{"formula": "CaMgO2", "sg": "Fd-3m", "xc": "LDA (VWN)", "remark": "doubtful: it includes the strain energy of another functional's geometry", "ΔE relative to the P4/mmm configuration [meV/atom]": -77.41}